Calculated properties

1. a-HfO₂ slab with 6.7 surface OH per nm², tetrakis(dimethylamido)hafnium adsorbed on a full inhibitor layer of 1,2,4-triazole (bound by triazole + OH* → C2H2N3* + H2O; 4.2 per nm²), in-plane cell area 1.19 nm²: transition-state theory on ωB97M-V//r2SCAN+rVV10 (remark: not checked against measurements; one patch of a glass that a learned potential made; with estimated vibrations) Arrhenius activation energy of molecular desorption at 250 °C 1.42 eV, log10 of the rate coefficient for molecular desorption in s⁻¹ at 150 °C 5.1, log10 of the rate coefficient for molecular desorption in s⁻¹ at 250 °C 8.4, log10 of the rate coefficient for molecular desorption in s⁻¹ at 350 °C 10.5
2. bare TiN film surface, (100) orientation, reaction Si2Cl6 → SiCl3* + SiCl3* (dissociative adsorption; SiCl3 = trichlorosilyl), in-plane supercell area 1.16 nm²: transition-state theory on RPBE//r2SCAN+rVV10 (remark: r2SCAN+rVV10 missed its lab check on barriers) log10(k/s⁻¹) from the adsorbed state at 100 °C 7.1, log10(k/s⁻¹) from the adsorbed state at 200 °C 8.3, log10(k/s⁻¹) from the adsorbed state at 300 °C 9.1, log10(k/s⁻¹) from the adsorbed state at 400 °C 9.7
3. gaseous Pt(iPrCp)2: PBE0-D3(BJ) dipole moment μ 0.42 D, HOMO energy, E_HOMO -5.09 eV, calculated ΔE_HOMO-LUMO 3.53 eV, zero-point vibrational energy 881.5 kJ/mol, S°_298 568 J/(mol K), harmonic wavenumber of the most intense infrared absorption 3125 1/cm
4. BuSH adsorbed on bare RuAl(110), coverage 1.00 per nm², intact: vdW-DF2 (remark: the same calculation in r2SCAN+rVV10 missed its lab check; at best metastable, as a reacted form is lower in r2SCAN+rVV10) E_ad (negative values indicate attraction to the surface) -0.88 eV
5. product adduct in the gas-phase ligand-exchange reaction of InF₃ with Al(C₂H₅)₃ to give In(C₂H₅)F₂ and Al(C₂H₅)₂F, 2S+1 = 1: ωB97M-V//ωB97X-D3(BJ) (remark: not checked against measurements) 298 K enthalpy referenced to the isolated reactants -367.7 kJ/mol
6. an O vacancy near the interface of amorphous Al2O3 on amorphous SiO2, 1.2 Å into the amorphous Al2O3 from interface 1, at a site bonded to 3 Al, Fermi level at the VBM of amorphous Al2O3, against O2 molecules: r2SCAN (remark: one site in one model; a nearby site is lower; a lower state of another sort isn't counted; includes a wider rearrangement of the stack; a lower structure may be missing; not checked against measurements) defect formation energy in charge state +2 1.22 eV
7. B on Si's site near the interface of SiO2 on Si(001), z = 3.7 Å into Si, with z = 0 at interface 1: TASK (remark: one site in one model; shallow levels aren't counted) charge state of lowest formation energy over the whole Si band gap -1 e
8. Ge–Si bond cleavage in Ge(SiH₃)(OH)₂-SiH₃ (a cluster model of SiGe) by NH₂O⁻ in aqueous solution, microsolvated by 3 extra waters, 1 mol/L etchant, associative route: LC-ωPBE-D3(BJ)/SMD//B3LYP-D4 (remark: this method missed its lab check) Gibbs free energy of association of the separated reactants into the reactant complex at 25 °C -3.3 kJ/mol, first transition-state free energy with respect to infinitely separated reactants (germanium–oxygen bond formation and hydrogen transfer, 25 °C) 14.4 kJ/mol, ΔG of the first intermediate (adduct) vs. separated reactants at 25 °C 8.6 kJ/mol, free energy of the second transition state (Ge–Si bond breaking) relative to the isolated reactants at 25 °C 89.8 kJ/mol, second-intermediate free energy referenced to the free reactants (bond broken, entering group bonded to the centre, 25 °C) 80.2 kJ/mol, free energy of the third activated complex (H transfer) relative to the sum of the individual reactant free energies at 25 °C 82.2 kJ/mol
9. interstitial N in a metal/insulator/metal stack of amorphous Al₂O₃ between Mo(110) electrodes, with 6.2 more O per nm², 1.3 Å from the outermost electrode layer at interface 1, areal density 8.9×10¹³ cm⁻²: LAK (remark: one site in one model; the defect moves or rebonds away from this site; not checked against measurements) formation energy at the metal gate Fermi level, chemical potential from N₂ molecules -2.11 eV
10. zinc-blende gallium(III) antimonide, arsenic interstitial defect (Asᵢ): r2SCAN+rVV10 with HSE06 band edges (remark: a lower state may be missing) highest stable defect charge state 1 e, minimum stable charge q_min -1 e
11. GaN (P63mc) with O on 6.25% of the N sites (2.7×10²¹ cm⁻³), periodic array of neutral dopants, at the undoped r2SCAN lattice, no spin-orbit coupling: HSE06 on r2SCAN geometries (remark: not checked against measurements) number of free electrons donated by each dopant atom 1, calculated energy gap of the pure host crystal 3.199 eV
12. *IrF₆ + *Si → *IrF₅ + *SiF on Ir(111): r2SCAN+rVV10//rev-vdW-DF2 (remark: the same calculation in rev-vdW-DF2 missed its lab check) activation energy relative to the separately adsorbed reactants 0.47 eV
13. bcc Mo bicrystal with S at its Σ3 (110) twist boundary, one solute per 0.84 nm² of boundary area: PBEsol (remark: only its sign in r2SCAN was checked against measurements) ΔW_sep per solute atom (Rice-Wang), as-cleaved solute site, negative for embrittlement -2.11 eV
14. loss of a C atom from CHC* to the Si-terminated NbSi₂(101̄2) surface, leaving CH* + C*: rev-vdW-DF2 (remark: not checked against measurements) reaction energy at infinite separation of the adsorbed species 0.39 eV
15. substrate-free (010) film of beta-Ga₂O₃ (C2/m) made up of 10 cationic layers, planes indexed using lattice constants 12.2, 3.0, 5.8 Å, after adsorption of 3 HCl on each face of the 69 Å² cell: LDA on r2SCAN+rVV10 geometries (remark: not checked against measurements; sensitive to the arrangement of H) absolute value of the vacuum-level discontinuity across the film 0.37 eV
16. fragmentation of surface-bound NH₂NH into surface-bound NH₂ and NH on the (001) face of beta-Mo₂N terminated by molybdenum and nitrogen: optB88-vdW//rev-vdW-DF2 (remark: the same calculation in rev-vdW-DF2 missed its lab check) activation energy (E_a) relative to the adsorbed reactant state 0.54 eV
17. amorphous InGaZnO4 of low density (4.75 g/cm³), O atom (bonded to 1 In and 2 Ga; 3.66 Å from the defect) at interstitial H (charge -1; as a hydroxyl; nearest metals Ga at 2.4 Å, In at 2.5 Å, In at 2.6 Å, In at 2.8 Å and Ga at 3.0 Å): HSE06 on r2SCAN geometries (remark: such values missed their lab check; a learned potential made the glass; it may ionize in a larger cell; metals trap two of the electrons, and in HSE06 such forms are almost never as stable as charge +1) ¹⁷O quadrupolar coupling constant C_Q 5.42 MHz
18. aluminium nitride (P6₃mc), ordered substitutional alloy with Ge occupying 1/8 of the Al sites, wurtzite phase, neutral Al₇GeN₈ cell with P3m1 symmetry, sheared on the (101̄0) plane in the [1̄21̄0] direction, all other stresses relaxed to zero: r2SCAN (remark: run without spin, though a magnetic state lies lower at the highest stress) normal strain ε_n across the shear plane at γ = 17.5% 2.5 %, normal strain ε_n across the shear plane at γ = 21% 3.1 %, normal strain ε_n across the shear plane at γ = 24.5% 3.8 %, normal strain ε_n across the shear plane at γ = 28% 4.3 %
19. hydroxylated wurtzite ZnO(0001) (5.6 bridging OH/nm²), S atom (in C2H5S; bonded to C, and to 2 Zn of the surface) of the adsorbed product of the step OH* + EtSH → SEt* + H2O, adsorbed at a surface density of 0.92 × 10¹⁴ per cm²: r2SCAN on r2SCAN+rVV10 geometries (remark: the slab has an unscreened polarization field; the product may have lower forms) atoms-in-molecules (AIM) charge on S in the ground state -0.54 e, Bader charge on core-ionised S, counting the hole's positive charge -0.32 e, increase in the adsorbate's Bader electron population with the core hole (an overestimate of the charge transfer) 0.37
20. interstitial Rb in amorphous Si₃N₄, q = +1 e, averaged over the simulation cells: r2SCAN (remark: a learned potential made the glass) Bader charge of Rb at the migration saddle point 0.74 e, N↑ − N↓ at the saddle point of migration 0 μ_B, minimum Rb–neighbour separation at the saddle point of the migration path 2.48 Å, distortion energy of the amorphous matrix at the saddle point for migration 5.62 eV
21. hafnium diboride (P6/mmm), copper-on-hafnium substitution (Cu_Hf): r2SCAN Cu Bader charge 0.42 e, Cu magnetic moment 0.0 μ_B, Ω_rel -1.4 Å^3, shortest copper-boron distance 2.25 Å, shortest copper-hafnium distance 2.72 Å
22. amorphous In-Ga-Zn-O (In:Ga:Zn = 1:1:4), O atom (bonded to 1 Ga and 3 Zn; 3.03 Å from the defect) at an O vacancy (charge +2; the missing O was bonded to 2 In, 1 Ga and 1 Zn; nearest metals In at 1.9 Å, Zn at 2.0 Å, Ga at 2.4 Å, In at 2.6 Å and Zn at 3.2 Å): r2SCAN (remark: not checked against measurements; a learned potential made the glass; without the cell's charged background, about 0.2 eV higher per unit of positive charge; with the core hole its sign may differ) initial-state O 1s binding energy relative to the average for oxygen in the defect-free film -0.03 eV, initial-state O 1s core-level shift (CLS) from the same atom's binding energy in the pristine structure -0.23 eV
23. Si(100)-(2×1), with one H on each dimer atom, then modified (added HF: 1.7 per nm²), recoil ejection of SiF2 from the surface, kick along the outward normal to the group SiF2 as a whole, which has 2 Si-Si bonds to the surface and whose Si lies 1.38 Å below the highest atom, 1.18 nm² cell at 0 K: RPBE on r2SCAN geometries (remark: the same calculation in r2SCAN missed its lab check on differences between elements' cohesive energies) unrelaxed removal energy of neutral SiF₂ (all atoms fixed) 2.83 eV
24. low-cristobalite SiO₂ (101) facet terminated by single silanols at 4.9/nm², C atom (in C8H23HfN4; bonded to 2 H, N and C; one of 2 alike) of the adsorbed product of the step O-Hf(NEtMe)3* + Me2NNH2 → O-Hf(NEtMe)2(NHNMe2)* + HNEtMe (earlier: Hf(NEtMe)4 binds at O-H and loses NEtMe as HNEtMe), adsorbed at a surface density of 0.61 × 10¹⁴ per cm²: PBEsol ΔSCF on r2SCAN+rVV10 geometries (remark: not checked against measurements; the product may have lower forms) C 1s binding energy shift relative to C bonded to 2 H, N and C in gas-phase Hf(NEtMe)4 -0.33 eV
25. Ga DB backed by three N atoms near the GaN(11̄00)/SiO₂ interface, 0.7 Å into the GaN from interface 1, total charge 0, reaction: Ga• + H2 → Ga-H + H: HSE06 (remark: one path at one site in one model; the end was held apart, and is no minimum; not checked against measurements) reaction energy, ΔE 0.97 eV
26. jacutingaite (HgPt₂Se₃), structure optimized with r2SCAN: r2SCAN + Boltzmann transport with a constant mean free path (remark: not checked against measurements) [ρ(B) − ρ(0)]/ρ(0) (orbital, B ⊥ J, mean of three axes, Bλ = 100 T nm) 10 %, [ρ(B) − ρ(0)]/ρ(0) (orbital, B ⊥ J, mean of three axes, Bλ = 1000 T nm) 290 %, three-axis-averaged longitudinal orbital magnetoresistance at Bλ = 100 T·nm 3.8 %, three-axis-averaged longitudinal orbital magnetoresistance at Bλ = 1000 T·nm 35 %
27. intralayer Mo_i in freestanding 1L-MoS₂ (2H, biaxial strain ε = +2%): rev-vdW-DF2 (remark: such values missed their lab check) charge-state transition level (+1/0) referenced to the VBM 0.08 eV, donor ionization energy (+1/0) 1.23 eV, ε(+1/0) − E_vac -5.98 eV, acceptor ionization energy (0/−1) 1.69 eV, charge-state transition level (0/−1) under the CBM -0.38 eV, ε(0/-1) − E_vac -4.37 eV
28. otherwise unpassivated GaN(101̄0) surface, reaction CH3* + H* → CH2* + H2(g) (elimination from an adsorbed fragment; the group's H leaves with the other site's H) at two bonded surface atoms (Ga-CH3 and N-H), in-plane supercell area 1.32 nm²: rev-vdW-DF2//r2SCAN+rVV10 (remark: not checked against measurements) reaction energy to separated products at the most favorable site found 2.42 eV
29. nitrogen vacancy near the Al₂O₃/GaN(0001) interface, 4.1 Å into the GaN from interface 1, the Ga face, (0001), of GaN against Al2O3, total charge +2, reaction: H in the N vacancy → the vacancy + H on a nearby anion: HSE06 + transition-state theory with a kT/h prefactor (remark: one path at one site in one model; not checked against measurements) log10 of the ZPE-corrected forward rate constant in s⁻¹ at 125 °C -16.4, log10 of the ZPE-corrected forward rate constant in s⁻¹ at 400 °C -4.2
30. SiH3OC(CH3)(CHC(CH3)(O)) adsorbed on Pt(111): rev-vdW-DF2 (remark: this method missed its lab check on binding energies; a lower, chelated state may have been missed) harmonic-oscillator adsorption free energy at 10 Pa, 200 °C 0.13 eV, harmonic-oscillator adsorption free energy at 10 Pa, 300 °C 0.41 eV, harmonic-oscillator adsorption free energy at 10 Pa, 400 °C 0.69 eV
31. product complex of the gas-phase ligand exchange Al(CH3CH(CH3)O)(CH3)2 + AlCl3 → Al(CH3CH(CH3)O)(CH3)Cl + Al(CH3)Cl2, 2S+1 = 1: PBE0-D3(BJ)//ωB97X-D3(BJ) (remark: not checked against measurements) 298 K enthalpy referenced to the isolated reactants -241.7 kJ/mol
32. amorphous In-Ga-Zn-O (In:Ga:Zn = 2:1:2), Ga atom (bonded to 4 O; 2.31 Å from the defect) at an O vacancy holding two H (charge +2; as one H on metal and a hydroxyl; the missing O was bonded to 2 In, 1 Ga and 1 Zn; nearest metals Zn at 1.9 Å, In at 2.2 Å, Ga at 2.4 Å, In at 2.6 Å and Zn at 3.2 Å): LAK on r2SCAN geometries (remark: such values missed their lab check; a learned potential made the glass) ⁷¹Ga quadrupolar coupling constant C_Q 9.1 MHz